{"compound": "scrutinyite (PbO2)", "system": "Sc_Pb center, 1 in every 8 substituted", "method": "r2SCAN", "energy of substitution [eV]": -5.36}
{"compound": "PdK3H5", "space_group": "No. 127", "system": "Ag_K center (10-fold site), 1 in every 12 substituted", "method": "r2SCAN", "energy of substitution [eV]": 1.37}
{"compound": "Nb2TaCN2", "space_group": "No. 156", "system": "B_C center (site 1 of 2), 1 in every 8 substituted", "method": "PBEsol", "energy of substitution [eV]": 0.74}
{"compound": "ilmenite-type SnZnO3", "space_group": "No. 148", "system": "Zr_Zn center, 1 in every 8 substituted", "method": "HSE06", "remark": "doubtful: it includes the strain energy of another functional's geometry", "energy of substitution [eV]": -3.25}
{"compound": "Ca3Pt4Zn7", "space_group": "P-1", "system": "Mg substituting for Zn (next to 3 Pt and 5 Zn), 1 in 14", "method": "HSE06", "energy of substitution [eV]": -0.12}
{"compound": "D019 InTi3", "system": "Bi_Ti center, 1 in every 18 substituted", "method": "HSE06", "remark": "doubtful: it includes the strain energy of another functional's geometry", "energy of substitution [eV]": 0.75}
{"compound": "CrNaSe2", "space_group": "No. 160", "system": "S_Se center (site 2 of 2), 1 in every 14 substituted", "method": "PBEsol", "energy of substitution [eV]": -0.31}
{"compound": "PdZr2Hf", "space_group": "No. 123", "system": "Cu_Pd center, 1 in every 8 substituted", "method": "r2SCAN", "energy of substitution [eV]": 1.09}
{"compound": "Sc2GaAl2N5", "space_group": "R3m", "system": "Ge substituting for Al (site 2 of 2), 1 in 8", "method": "MACE-MPA-0 (machine-learned potential)", "energy of substitution [eV]": 3.59}
{"compound": "ordered Ba0.5Ca0.5Te2", "space_group": "No. 125", "system": "Sc_Ca center, 1 in every 8 substituted", "method": "PET-OMat-S+D3(BJ) (machine-learned potential)", "energy of substitution [eV]": 0.57}
{"compound": "In2AgAsS2", "space_group": "No. 119", "system": "Te_As center, 1 in every 5 substituted", "method": "r2SCAN", "energy of substitution [eV]": 0.70}
{"compound": "SrSc2O4", "space_group": "Fd-3m", "system": "Sn substituting for Sc, 1 in 8", "method": "PET-OMat-S (machine-learned potential)", "energy of substitution [eV]": 5.87}
{"compound": "ordered Ge0.8125Si0.1875", "space_group": "No. 8", "system": "Mn_Si center (site 2 of 3), 1 in every 12 substituted", "method": "PET-OMat-S (machine-learned potential)", "energy of substitution [eV]": 1.65}
{"compound": "MgCdSi2P4", "space_group": "I-4", "system": "Sb substituting for Cd, 1 in 4", "method": "PBEsol", "remark": "doubtful", "energy of substitution [eV]": 2.26}
{"compound": "In3Te4", "space_group": "No. 166", "system": "Ga_In center (site 1 of 2), 1 in every 12 substituted", "method": "PET-OMAD-S (machine-learned potential)", "remark": "doubtful: it includes the strain energy of another functional's geometry", "energy of substitution [eV]": 0.28}
{"compound": "L12 MnNi3", "space_group": "Pm-3m", "system": "Ge substituting for Ni, 1 in 24", "method": "r2SCAN", "energy of substitution [eV]": -0.56}
{"compound": "CoSi4", "space_group": "No. 152", "system": "Ge_Si center (site 2 of 3), 1 in every 24 substituted", "method": "HSE06", "energy of substitution [eV]": 0.27}
{"compound": "ScY4Se7", "space_group": "No. 8", "system": "P_Se center (site 5 of 7), 1 in every 21 substituted", "method": "PET-OMAD-S (machine-learned potential)", "energy of substitution [eV]": 0.92}
{"compound": "Pt2Cu2Al", "space_group": "R-3m", "system": "Pd substituting for Pt, 1 in 14", "method": "MACE-MPA-0 (machine-learned potential)", "energy of substitution [eV]": 0.09}
{"compound": "SnZr5Sb2", "space_group": "No. 15", "system": "In_Sn center, 1 in every 4 substituted", "method": "N12", "remark": "doubtful: it includes the strain energy of another functional's geometry", "energy of substitution [eV]": 0.67}
{"compound": "stannite-type ZnCu2GeSe4", "system": "In_Cu center, 1 in every 10 substituted", "method": "r²SCAN+rVV10", "energy of substitution [eV]": 0.92}
{"compound": "Ga2IrCr", "space_group": "No. 225", "system": "Si_Ga center, 1 in every 16 substituted", "method": "r2SCAN", "energy of substitution [eV]": 0.33}
{"compound": "Al2Mn", "space_group": "No. 63", "system": "Pb_Al center (next to 6 Al and 6 Mn), 1 in every 24 substituted", "method": "HSE06", "remark": "not the ground state; doubtful", "energy of substitution [eV]": 1.40}
{"compound": "ordered BaZr0.5Ti0.5O3", "space_group": "No. 99", "system": "Nb_Zr center, 1 in every 4 substituted", "method": "PBEsol", "energy of substitution [eV]": 2.13}